[r2SCAN meta-GGA] AlO₆PaTi (P312) (remark: without LO-TO splitting): top zone-centre optical mode = 762 cm^-1
[phonons alone in r²SCAN, at 300 K] BaGeSiZn₂ (I4mm): electron λ_mfp (300 K, r2SCAN) = 11.4 nm